Computed values

KInPo2 (I4/mcm, #140) / r2SCAN with spin-orbit coupling / r2SCAN spin splitting at the valence band maximum 0.000 meV / Rashba spin-orbit coupling strength at the top of the valence band in r2SCAN 0.00 eV Å / r2SCAN spin splitting at the conduction band minimum 0.000 meV / Rashba parameter at the conduction band minimum (r2SCAN) 0.00 eV Å / valley splitting at the valence band maximum (r2SCAN) 0.000 meV
CsIrSe2 (R-3m, #166) / r2SCAN with spin-orbit coupling / r2SCAN spin splitting at the valence band maximum 0.000 meV / Rashba spin-orbit coupling strength at the top of the valence band in r2SCAN 0.00 eV Å / r2SCAN spin splitting at the conduction band minimum 0.000 meV / Rashba parameter at the conduction band minimum (r2SCAN) 0.00 eV Å / valley splitting at the valence band maximum (r2SCAN) 0.000 meV
Zr2Br3Cl (Pm) / r2SCAN with spin-orbit coupling / r2SCAN spin splitting at the valence band maximum 67 meV / r2SCAN spin splitting at the conduction band minimum 11 meV / valley splitting at the valence band maximum (r2SCAN) 67 meV
Tl2Hg3S4 (P1) / r2SCAN with spin-orbit coupling / r2SCAN spin splitting at the valence band maximum 50 meV / r2SCAN spin splitting at the conduction band minimum 324 meV / valley splitting at the valence band maximum (r2SCAN) 50 meV
Cs2TaOI5 (I4mm) / r2SCAN with spin-orbit coupling / r2SCAN spin splitting at the valence band maximum 0.000 meV / Rashba spin-orbit coupling strength at the top of the valence band in r2SCAN 0.04 eV Å / r2SCAN spin splitting at the conduction band minimum 0.000 meV / Rashba parameter at the conduction band minimum (r2SCAN) 0.04 eV Å / valley splitting at the valence band maximum (r2SCAN) 0.000 meV
PbThF6 (P-6, #174) / r2SCAN with spin-orbit coupling / r2SCAN spin splitting at the valence band maximum 0.000 meV / Rashba spin-orbit coupling strength at the top of the valence band in r2SCAN 0.00 eV Å / r2SCAN spin splitting at the conduction band minimum 327 meV / valley splitting at the valence band maximum (r2SCAN) 0.000 meV
SrTh2I6 (C2/m) / r2SCAN with spin-orbit coupling / r2SCAN spin splitting at the valence band maximum 0.000 meV / Rashba spin-orbit coupling strength at the top of the valence band in r2SCAN 0.00 eV Å / r2SCAN spin splitting at the conduction band minimum 0.000 meV / Rashba parameter at the conduction band minimum (r2SCAN) 0.00 eV Å / valley splitting at the valence band maximum (r2SCAN) 0.000 meV
Sr(IO3)2 (P-3) / r2SCAN with spin-orbit coupling / r2SCAN spin splitting at the valence band maximum 0.000 meV / Rashba spin-orbit coupling strength at the top of the valence band in r2SCAN 0.00 eV Å / r2SCAN spin splitting at the conduction band minimum 0.000 meV / Rashba parameter at the conduction band minimum (r2SCAN) 0.00 eV Å / valley splitting at the valence band maximum (r2SCAN) 0.000 meV
lithium yttrium iodide (C2, #5) / r2SCAN with spin-orbit coupling / r2SCAN spin splitting at the valence band maximum 0.000 meV / Rashba spin-orbit coupling strength at the top of the valence band in r2SCAN 0.03 eV Å / r2SCAN spin splitting at the conduction band minimum 0.000 meV / Rashba parameter at the conduction band minimum (r2SCAN) 0.01 eV Å / valley splitting at the valence band maximum (r2SCAN) 0.000 meV
BaCaIrH5 (P4/nmm, #129) / r2SCAN with spin-orbit coupling / r2SCAN spin splitting at the valence band maximum 0.000 meV / Rashba spin-orbit coupling strength at the top of the valence band in r2SCAN 0.00 eV Å / r2SCAN spin splitting at the conduction band minimum 0.000 meV / Rashba parameter at the conduction band minimum (r2SCAN) 0.00 eV Å / valley splitting at the valence band maximum (r2SCAN) 0.000 meV
LiTl2O2F3 (P-3m1, #164) / r2SCAN with spin-orbit coupling / r2SCAN spin splitting at the valence band maximum 0.000 meV / Rashba spin-orbit coupling strength at the top of the valence band in r2SCAN 0.00 eV Å / r2SCAN spin splitting at the conduction band minimum 0.000 meV / Rashba parameter at the conduction band minimum (r2SCAN) 0.00 eV Å / valley splitting at the valence band maximum (r2SCAN) 0.000 meV
KAu3Po2 (P-3m1, #164) / r2SCAN with spin-orbit coupling / r2SCAN spin splitting at the valence band maximum 0.000 meV / Rashba spin-orbit coupling strength at the top of the valence band in r2SCAN 0.00 eV Å / r2SCAN spin splitting at the conduction band minimum 0.000 meV / Rashba parameter at the conduction band minimum (r2SCAN) 0.00 eV Å / valley splitting at the valence band maximum (r2SCAN) 0.000 meV